First-principles data

At the DFT-r2SCAN level, the (010) surface plane of ordered Mg0.5Cd0.5Te (C2/m) (film thickness 8.4 Å) shows a valence band maximum below the vacuum level of 5.04 eV.
At the PBEsol+D3 level, the (100) surface plane of B2 Ba2 Ca1 S6 (C2/m) (film thickness 9.9 Å) shows a valence band maximum below the vacuum level of 4.21 eV.